Calculated properties

formula & space group & case & method & remark & result \\
\hline
gaseous B(NH2) & - & name: amidoboron & G0W0@ωB97X-D3(BJ)//ωB97X-D3(BJ) & - & binding energy of occupied level 1 (counted from the highest, with levels of like energy grouped) 9.1 eV; binding energy of occupied level 2 (counted from the highest, with levels of like energy grouped) 12.4 eV; binding energy of occupied level 3 (counted from the highest, with levels of like energy grouped) 18.5 eV; binding energy of occupied level 4 (counted from the highest, with levels of like energy grouped) 18.6 eV \\
AlSb & F-43m & in tension along [110], other stresses relaxed & DFT (r2SCAN) & - & strain energy (at 30% tensile strain) 380.4 meV/atom \\
amorphous In2O3 & - & O atom (of a hydroxyl; neighbours In at 2.15 Å (which has 5 O), In at 2.17 Å (5 O), In at 2.52 Å (6 O); H at 0.989 Å; 0.99 Å from the defect) at an O vacancy holding two H (charge +2; as one H on metal and a hydroxyl; the missing O was bonded to 4 In; nearest metals In at 2.0 Å, In at 2.3 Å, In at 2.4 Å, In at 2.9 Å and In at 4.0 Å) & DFT (r2SCAN) & not checked against measurements; a learned potential made the glass; without the cell's charged background, about 0.2 eV higher per unit of positive charge; with the core hole its sign may differ & initial-state O 1s binding-energy shift (relative to its element's mean in the defect-free film) 0.84 eV; initial-state O 1s binding-energy shift (relative to the same atom without the defect) 1.53 eV \\
adsorbate-free ZrN(100) & - & ordered monolayer of the carboxylic acid C11H5F17O2 (R-COOH → RCOO* + ½ H2, R = 1H,1H,2H,2H-perfluorodecyl), 3.82 molecules per nm², 2 per cell & optB88-vdW on rev-vdW-DF2 geometries & not checked against measurements & reaction energy per molecule (from the uncoated surface and the gas, negative if favourable) -4.21 eV \\